First-principles data

crystal	symmetry	theory	remark	undoped Seebeck coefficient (300 K) [μV/K]	undoped Seebeck coefficient (600 K) [μV/K]	undoped Seebeck coefficient (900 K) [μV/K]
calcium copper zinc phosphide Ca₃Cu₂Zn₂P₄	P-3m1	r²SCAN with spin–orbit coupling	The undoped crystal's own electrons and holes change the coefficient by 10 μV/K or more up to 10¹⁸ per cm³ at 300 K, up to 10¹⁹ at 600 K and up to 10²⁰ at 900 K, and the second set's often at heavier doping and lower temperature too. Those values hang on the gap, and on giving electrons and holes the same relaxation time. r2SCAN usually makes a gap too narrow. HSE06 gives these bands a gap of 0.64 eV	148	91	65